Simulation summary

LAK + defect scattering theory run on trinickel silicide in Pm-3m, No. 221, interstitial nitrogen (remark: not checked against measurements; may not be converged with the cell's size) finished: specific residual resistivity (dilute limit) = 38.3 μΩ cm per at.%
r²SCAN-D4/SMD//B3LYP-D4 run on the aqueous cleavage of the Si-O bond of Si(CH3)3-OSi(OH)3 (a cluster model of a silylated oxide or low-k film) by H2PO4⁻, 3 further explicit waters, etchant at 1 mol/L, direct path with no adduct (remark: this method missed its lab check) finished: reactant-complex free energy at 25 °C, referenced to the free reactants = -3.2 kJ mol⁻¹, Gibbs energy of the transition state relative to the separated reactants (Si-O forms and Si-O breaks, 25 °C) = 115.3 kJ/mol, relative free energy of the product complex (PC) at 25 °C, with the sum of the isolated reactants set to zero = 2.4 kJ mol⁻¹
r2SCAN run on amorphous InGaZnO4 of low density (4.75 g/cm³), O atom (bonded to 1 In, 1 Ga and 1 Zn; 2.70 Å from the defect) at an O vacancy holding two H (charge +2; as one H on metal and a hydroxyl; the missing O was bonded to 2 In and 1 Zn; nearest metals In at 2.0 Å, Zn at 2.5 Å, Zn at 2.8 Å, Zn at 3.7 Å and Ga at 4.0 Å) (remark: not checked against measurements; a learned potential made the glass; includes a lasting rearrangement of the glass; without the cell's charged background, about 0.2 eV higher per unit of positive charge; with the core hole its sign may differ) finished: initial-state O 1s core-level shift (CLS) from the mean O binding energy in the defect-free film = 0.24 eV, O 1s binding energy shift in the initial-state approximation, relative to the same atom without the defect = 0.53 eV
r²SCAN+rVV10 run on an α-In2Se3-type monolayer of In2S3, at +4% biaxial strain, uniform polarization reversal at fixed lattice, at the transition state (remark: not checked against measurements) finished: smallest In-S separation for In atoms having 6 neighbors = 2.54 Å, longest In–S bond distance at the 6-coordinate In site = 3.34 Å
PBEsol (partly with r²SCAN force constants) + T-matrix and Boltzmann transport run on zinc-blende aluminum arsenide in F-43m, No. 216, tin replacing aluminum, q = +1, without phonon-carrier scattering (remark: the same calculation in r2SCAN missed its lab check on dopants that give free carriers; the defect's scattering is probably a little low) finished: lattice heat conductivity for 1 × 10¹⁷ defects per cubic centimetre at room temperature = 70.4 W m-1 K-1, 300 K lattice thermal conductivity at a defect density of 1E18 cm-3 = 68.8 W m-1 K-1, κ_L at room temperature with 1 × 10¹⁹ defects/cm³ = 58.5 W m-1 K-1, lattice contribution to the thermal conductivity at room temperature with 1 × 10²⁰ defects per cm³ = 32.7 W m-1 K-1, phonon heat conductivity for 1 × 10²¹ defects per cubic centimeter at room temperature = 12.5 W m-1 K-1
PBE0-D3(BJ) run on gaseous Rh(hfac)3, hfac: hexafluoroacetylacetonato finished: d(Rh-O), centre to ligand = 1.987 Å, IAO net atomic charge on the central rhodium atom = 1.24 e, Bader charge of the central Rh atom = 1.55 e
PBEsol with a finer k-mesh on r²SCAN+rVV10 geometries run on a shorted capacitor of tetragonal (P4mm) PbTiO3 (001) between Ru-ended RuAl(001) electrodes, 17 cation planes thick, ending in TiO2, CsCl-type RuAl strained to fit the film, abrupt single-domain model (remark: the same calculation in r2SCAN+rVV10 missed its lab check; the electrode is strained by up to 8.0%; carriers spilled into the film in r2SCAN+rVV10, so barriers and fields reflect a pinned band edge, not the interface; includes any change in the interface's bonding) finished: switching-induced shift of the electron injection barrier (P away from minus toward the electrode) = 0.68 eV
a collision-limit estimate on PBE0-D3(BJ) run on the gas-phase reaction SiH3(tBu) → SiH3 + tBu (remark: not checked against measurements) finished: common logarithm of an upper bound on the high-pressure-limit rate constant in s⁻¹ at 200 °C = -14.3, common logarithm of an upper bound on the high-pressure-limit rate constant in s⁻¹ at 300 °C = -8.4, common logarithm of an upper bound on the high-pressure-limit rate constant in s⁻¹ at 400 °C = -4.3
scalar-relativistic LDA run on an isolated pair of neutral Ga and Ta atoms, lowest electronic state found, head-on collision, by centre-of-mass energy (remark: not checked against measurements) finished: minimum approach distance at an energy of 300 eV = 0.876 Å, minimum approach distance at an energy of 1000 eV = 0.657 Å, minimum approach distance at an energy of 3000 eV = 0.4824 Å
ωB97M-V/SMD//B3LYP-D4 run on Si–O bond cleavage by HF in the low-k organosilicate cluster model Si(CH3)(OH)2-OSi(OH)3 in aqueous solution, 3 additional explicit water molecules, 1 M etchant, associative mechanism (remark: this method missed its lab check) finished: reactant-complex free energy at 25 °C, referenced to the free reactants = 17.9 kJ mol⁻¹, activation free energy from the separated reactants to the first transition state (Si–F bond formation) at 25 °C = 75.2 kJ mol⁻¹, ΔG of the adduct intermediate with respect to the separate reactants at 25 °C = 53.7 kJ mol⁻¹, free-energy change from the separated reactants to the second transition state (Si–O bond scission accompanied by hydrogen transfer) at 25 °C = 55.8 kJ mol⁻¹, relative free energy of the product complex (PC) at 25 °C, with the sum of the isolated reactants set to zero = 6.7 kJ mol⁻¹
RPBE//rev-vdW-DF2 run on the reaction Ru(EtCp)2* → Ru(cyclo[C(CHCH3)CHCHCHCH])(EtCp)* + H* on Al-terminated RuAl(100) finished: energy of the activated complex relative to the reactant in the gas phase = 1.82 eV
PBEsol + dilute-defect thermodynamics with r²SCAN vibrations run on Al2Lu in Fd-3m, No. 227, aluminum self-interstitial, Al-Al split interstitial at an Al site, axis close to ⟨10-1⟩ (remark: not checked against measurements) finished: base-10 logarithm of the equilibrium number of defects per lattice site at 400 °C in the stoichiometric compound = -26.7, log10 c_eq (per lattice site) at 400 °C, Al-rich by 0.2 at.% = -24.3, log10 c_eq (per lattice site) at 400 °C, Lu-rich by 0.2 at.% = -29.2
r2SCAN run on bixbyite yttrium oxide, interstitial lithium, in the lowest-energy configuration along its migration path (remark: not checked against measurements) finished: lowest principal value of the force dipole tensor at defect charge q = +1, Fermi level at the top of the valence band (positive when it dilates the crystal) = 2.1 eV, intermediate principal value of the elastic dipole tensor (positive = expansive) for charge state +1, Fermi level at the VBM = 3.1 eV, P_1 in the +1 charge state for E_F = E_v (elastic dipole principal values ordered P_1 ≥ P_2 ≥ P_3, positive for dilatation of the crystal) = 5.2 eV
rev-vdW-DF2 run on surface reaction cyclo[C(CHCH3)CHCHCHCH](ads) → cyclo[C(CHCH2)CHCHCHCH](ads) + H(ads) on Mo(110) (remark: this method missed its lab check) finished: activation energy from the adsorbed reactant = 0.33 eV, energy of the activated complex relative to the reactant in the gas phase = -3.38 eV
r²SCAN+rVV10 run on SiOCN (amorphous, 11 at% H, model formula Si40O40N18C10H14), reaction Si-N + H2O → Si-OH + H-N of one molecule with one Si-N bond, at a representative 1.73 Å Si–N bond, attacked Si coordinated by 2 O, 1 N and 1 C, leaving N by 3 Si at 116° and 118° to the bond (remark: the glass is a bond-switching model; the attacked bond doesn't fully break) finished: computed supercell band gap at Γ in the product state = 4.64 eV
HSE06 on r²SCAN geometries run on amorphous indium zinc oxide with an atomic In:Zn ratio of 1:3, O atom (bonded to 1 In and 3 Zn; 3.87 Å from the defect) at an O vacancy holding one H (charge +1; as H on metal; the missing O was bonded to 3 In and 1 Zn; nearest metals Zn at 2.0 Å, In at 2.1 Å, In at 2.2 Å, In at 2.7 Å and Zn at 2.8 Å) (remark: such values missed their lab check; a learned potential made the glass) finished: NQCC C_Q for ¹⁷O = -3.07 MHz
ωB97X-D3(BJ) run on intermediate of the gas-phase ligand exchange Cu(iPr-amd) + Al(CH3)2Cl → CuCl + Al(iPr-amd)(CH3)2, singlet, with both the old and the new bonds; iPr-amd: N,N'-diisopropylacetamidinate finished: interatomic distance R(Cu-N) for the bond cleaved during the reaction = 1.91 Å, Mayer bond order of the reaction's scissile Cu–N bond = 0.61, interatomic distance R(Al-Cl) for the bond cleaved during the reaction = 2.38 Å, Mayer bond order of the reaction's scissile Al–Cl bond = 0.51, copper–chlorine distance for the bond that the reaction forms = 2.18 Å, Cu-Cl Mayer bond order (bond formed by the reaction) = 0.71
HISS run on zinc-blende GaAs in F-43m, Mn on Ga's site, net spin 4 μB at charge 0 and 5 μB at charge -1 (remark: depends on the cell's size; such values missed their lab check) finished: vertical emission energy for radiative capture of an electron by the defect in charge state 0 = 1.55 eV, E_abs for electron photoemission to the conduction band from q = -1 (vertical) = 1.64 eV, classical (Franck-Condon) emission energy for radiative hole capture at charge -1 = 0.07 eV, vertical photoionization energy for hole emission from charge state 0 = 0.17 eV
HSE06 on r²SCAN+rVV10 geometries run on free-standing (011) slab of polar orthorhombic (Pca21) HfO2 with 8 cation layers, polar direction c, 37 Å² surface cell with 2 H⁺ attached to the negative face and 2 OH⁻ to the positive face (remark: not checked against measurements; it may have no barrier to the lower form; sensitive to the arrangement of H; only metastable; the k-mesh can miss a band edge) finished: E_ea relative to the bulk conduction-band edge (positively polarised face) = 0.62 eV, electron affinity from the bulk CBM at the negative polar surface = -0.13 eV
rev-vdW-DF2 run on 2×1-reconstructed (100) face of silicon with each row consisting of identically oriented OH–Si–Si–H dimers, band of the antisymmetric C-H stretch of CH3 bonded to C (6 modes per cell) at the reacting site after the step O-H* + Hf(NEtMe)4 → O-Hf(NEtMe)3* + HNEtMe, slab model with a cell area of 1.2 nm² (remark: the product may have lower forms) finished: harmonic vibrational frequency (intensity-weighted average) = 3005 cm-1
PBEsol run on CaSi in Cmcm, interstitial Ca (remark: not checked against measurements) finished: effective energy of formation of the defect at 300 °C, stoichiometric crystal = 3.49 eV
binary-encounter-Bethe (BEB) theory on Hartree-Fock orbitals with an ωB97M-V threshold run on gaseous SiH2(vinyl), name: dihydrido(vinyl)silicon (remark: not checked against measurements) finished: maximum total electron-impact ionization cross section = 9.04 Å², E(σ_max) for electron-impact ionization = 64 eV
r²SCAN + SOC run on Al5Ba5Pb in P-6m2, No. 187, r2SCAN-optimized geometry finished: resistivity–mean free path product for transport along a, constant-λ approximation = 45.6 ×10⁻¹⁶ Ω m², resistivity–mean free path product for transport along c, constant-λ approximation = 49.3 ×10⁻¹⁶ Ω m², resistivity × mean free path (constant MFP, based on direction-averaged conductivity) = 46.8 ×10⁻¹⁶ Ω m²
B2GP-PLYP-D3(BJ)//ωB97X-D3(BJ) run on gas-phase DEA channel SiH(CH=CH2) + e⁻ → C2H3⁻ + SiH (remark: not checked against measurements) finished: reaction threshold energy from thermochemistry at 0 K = 2.99 eV